silicon, substitutional nickel (Ni_Si), charge +1, spin 1/2, about C3v symmetry, nucleus: Si with 4 Si at 2.35 to 2.37 Å, 3.92 Å from the atom with the most spin, mean of 3 alike
functional: PBEsol on HSE06 geometries
remark: sensitive to the k-mesh
net spin on the atom (in its Voronoi cell): 0.032 electrons